At the r²SCAN level, Au<sub>4</sub>NiMg<sub>3</sub> [P4/mmm, tetragonal] shows a calculated fundamental gap including spin–orbit effects of 0.00 eV.
At the HSE level, Ba3SrTi4O12 [I4mm] shows a calculated fundamental gap including spin–orbit effects of 3.32 eV.